Simulation summary

reaction Ru(PhEt)(chd)* + O* → Ru(cyclo[C(CHCH3)CHCHCHCHCH])(chd)* + OH* on Ru(10-11), PhEt: ethylbenzene, chd: 1,3-cyclohexadiene / harmonic transition-state theory on r2SCAN+rVV10//rev-vdW-DF2 (remark: the same calculation in rev-vdW-DF2 missed its lab check on barriers; an adsorbate's ring lies on the surface, and has nearly left its metal) / common logarithm of the rate constant of the back reaction in s⁻¹ per site, at 300 °C and unit coverages -29.0
N<sub>2</sub>O* → NO* + N* on Cp-precovered Mo(110) (2.3 Cp/nm²), surface cell area 1.75 nm² / harmonic transition-state theory on r2SCAN+rVV10//rev-vdW-DF2 (remark: the same calculation in rev-vdW-DF2 missed its lab check on clean surfaces' barriers) / common logarithm of the rate constant of the back reaction in s⁻¹ per site, at 300 °C and unit coverages -10.4 / decadic logarithm of the reactive sticking coefficient at 300 °C in the absence of blocking by the layer 0.0
the reaction Al(hfac)(CH3)2* → Al(hfac)(CH3)* + CH3* on Rh(111), hfac: hexafluoroacetylacetonate / harmonic transition-state theory on optB88-vdW//rev-vdW-DF2 (remark: the same calculation in rev-vdW-DF2 missed its lab check on barriers) / common logarithm of the rate constant of the back reaction in s⁻¹ per site, at 300 °C and unit coverages 8.4
reaction Si<sub>3</sub>H<sub>8</sub>* → SiH<sub>3</sub>SiH<sub>2</sub>SiH<sub>2</sub>* + H* on Si-terminated tetragonal WSi<sub>2</sub>(112) precovered with 4.0 N(CH<sub>3</sub>)<sub>2</sub> per nm², surface cell area 1.24 nm² / harmonic transition-state theory on RPBE//rev-vdW-DF2 / common logarithm of the rate constant of the back reaction in s⁻¹ per site, at 300 °C and unit coverages 1.3 / decadic logarithm of the reactive sticking coefficient at 300 °C in the absence of blocking by the layer -19.6
the reaction Ir(C2H4)2(Cp)* → Ir(cyclo[CCHCHCHCH])(C2H4)2* + H* on Ir(100) / harmonic transition-state theory on optB88-vdW//rev-vdW-DF2 (remark: the same calculation in rev-vdW-DF2 missed its lab check on barriers; an adsorbate's ring lies on the surface, and has nearly left its metal) / common logarithm of the rate constant of the back reaction in s⁻¹ per site, at 300 °C and unit coverages -21.8
transfer of one hydrogen atom from CoH(PF<sub>3</sub>)<sub>4</sub>* to the surface, leaving Co(PF<sub>3</sub>)<sub>4</sub>*, on Co/Si-terminated CoSi(100) with Si preadsorbed at an areal density of 12.8 nm⁻², surface cell area 1.56 nm² / harmonic transition-state theory on RPBE//rev-vdW-DF2 (remark: no saddle was found on the path) / common logarithm of the rate constant of the back reaction in s⁻¹ per site, at 300 °C and unit coverages 3.0 / reactive sticking coefficient at 300 °C (log10) -11.9
AlH<sub>2</sub>(acac)* → AlH(acac)* + H* on the Co(0001) surface, acac: acetylacetonate / harmonic transition-state theory on optB88-vdW//rev-vdW-DF2 (remark: the same calculation in rev-vdW-DF2 missed its lab check on barriers) / common logarithm of the rate constant of the back reaction in s⁻¹ per site, at 300 °C and unit coverages 3.9 / reactive sticking coefficient at 300 °C (log10) 0.0
the reaction Ti(CH3)Cp2* → Ti(CH3)(Cp)* + (Cp)* on Si/Ti-terminated Ti5Si3(0001) / harmonic transition-state theory on r2SCAN+rVV10//rev-vdW-DF2 (remark: the same calculation in rev-vdW-DF2 missed its lab check on barriers; run without spin, with rev-vdW-DF2's change with spin added; the program warned about an electronic state; an earlier saddle may be higher) / common logarithm of the rate constant of the back reaction in s⁻¹ per site, at 300 °C and unit coverages 4.2
the reaction (Cp)* → cyclo[CCHCHCHCH]* + H* on Si-terminated PtSi(011) (axes b < a < c) precovered with 15.8 Si per nm², 1.58 nm² cell / harmonic transition-state theory on RPBE//rev-vdW-DF2 (remark: the surface itself rearranges; the layer rearranges into a lower form than its reference; an adsorbed state may be short-lived; the search may have missed a lower arrangement of the layer) / common logarithm of the rate constant of the back reaction in s⁻¹ per site, at 300 °C and unit coverages 1.6
decomposition of surface-bound SiH<sub>3</sub>CH<sub>3</sub> to surface-bound SiH<sub>2</sub>CH<sub>3</sub> and H on Si-terminated IrSi(011) (b < a < c) bearing an F precoverage of 5.1 per nm², surface cell area 1.57 nm² / harmonic transition-state theory on optB88-vdW//rev-vdW-DF2 (remark: the same calculation in rev-vdW-DF2 missed its lab check on clean surfaces' barriers) / common logarithm of the rate constant of the back reaction in s⁻¹ per site, at 300 °C and unit coverages 0.0
H stripping from SiH<sub>3</sub>OC(CH<sub>3</sub>)(CHC(CH<sub>3</sub>)(O))* to SiH<sub>2</sub>OC(CH<sub>3</sub>)(CHC(CH<sub>3</sub>)(O))* + H* on NiSi(010) with Ni/Si termination (axes b < a < c) / harmonic transition-state theory on rev-vdW-DF2 (remark: this method missed its lab check on barriers; the barrier may be too low, as DFT didn't follow the whole path) / common logarithm of the rate constant of the back reaction in s⁻¹ per site, at 300 °C and unit coverages 6.2 / reactive sticking coefficient at 300 °C (log10) 0.0
the reaction CH4* → CH3* + H* on Al/Sc-terminated Al3Sc(111) precovered with 8.6 CH3 per nm², 1.16 nm² cell / harmonic transition-state theory on RPBE//rev-vdW-DF2 / common logarithm of the rate constant of the back reaction in s⁻¹ per site, at 300 °C and unit coverages 4.7 / decadic logarithm of the reactive sticking coefficient at 300 °C in the absence of blocking by the layer -24.0
surface decomposition of AlClI<sub>3</sub>* to AlClI<sub>2</sub>* + I* on the Al termination of NiAl(100) / harmonic transition-state theory on r2SCAN+rVV10//rev-vdW-DF2 (remark: the same calculation in rev-vdW-DF2 missed its lab check on barriers) / common logarithm of the rate constant of the back reaction in s⁻¹ per site, at 300 °C and unit coverages 10.1
cyclo[CH(SiI)CHCHCHCH]* ⟶ cyclo[CH(Si)CHCHCHCH]* + I* on Mo<sub>5</sub>Si<sub>3</sub>(110) with Si termination / harmonic transition-state theory on optB88-vdW//rev-vdW-DF2 (remark: the same calculation in rev-vdW-DF2 missed its lab check on barriers; the barrier may be far too high, as the path may not begin at the reactant's lowest pose) / common logarithm of the rate constant of the back reaction in s⁻¹ per site, at 300 °C and unit coverages 2.8
the reaction MoH2(cyclo[CCHCHCHCH])(Cp)* → MoH2(Cp)* + cyclo[CCHCHCHCH]* on Mo/Si-terminated tetragonal MoSi2(110) / harmonic transition-state theory on RPBE//rev-vdW-DF2 / common logarithm of the rate constant of the back reaction in s⁻¹ per site, at 300 °C and unit coverages 5.2
the reaction Al(CH3CH(CH2)CH3)3Cl* + Co(tmeda)Cl* → Co(CH3CH(CH2)CH3)(tmeda)Cl* + Al(CH3CH(CH2)CH3)2Cl* on Al/Co-terminated CoAl(110), tmeda: tetramethylethylenediamine / harmonic transition-state theory on optB88-vdW//rev-vdW-DF2 (remark: the same calculation in rev-vdW-DF2 missed its lab check on barriers; a bond is so stretched that an adsorbate may be little more than its pieces; only an estimate, as no saddle converged) / common logarithm of the rate constant of the back reaction in s⁻¹ per site, at 300 °C and unit coverages -8.7